TiB [Cmcm, no. 63] was studied in HSE06, where its computed VBM–CBM gap equals 0.00 eV. In the lab, TiB (Pnma) shows a band gap of 0 eV (a metal, no gap). MgHg4STe4 [I-4m2] (at 1.5 GPa) was studied in PBEsol, where its computed VBM–CBM gap equals 0.00 eV. Within rMS-RPBEl, NbMo₂Si₆ [C222, no. 21] is found to have a computed VBM–CBM gap of 0.00 eV. ScSBr [C2/m, no. 12] was studied in r²SCAN+D3(BJ), where its computed VBM–CBM gap equals 2.40 eV.